Simulation summary

Q: What does PBEsol+D3(BJ) give for Ge3Si3N8 [C2, No. 5] (remark: doubtful)?
A: The hole mass (harmonic mean over directions) is 1.374 m_e.